Simulation summary

Compound, Space group, Functional, Result
CaAl2Ge2O8, P-3, r2SCAN meta-GGA, incompressibility 100 GPa
Hf4BN3, R-3m, r2SCAN meta-GGA, cell volume per atom 12.2 Å³/atom